DFT results

- InGaZnO4 with an amorphous structure, O atom (bonded to 1 In, 1 Ga and 2 Zn; 3.32 Å from the defect) at an O vacancy (charge 0; the missing O was bonded to 1 In and 3 Zn; nearest metals Zn at 1.6 Å, In at 1.7 Å, Zn at 1.8 Å, Zn at 2.8 Å and Zn at 3.3 Å): DFT (r2SCAN) (remark: not checked against measurements; a learned potential made the glass; includes a lasting rearrangement of the glass; with the core hole its sign may differ) ΔEB(O 1s, initial state) with respect to the pristine-film O average 0.26 eV, defect-induced initial-state shift in the O 1s binding energy of the same atom 0.23 eV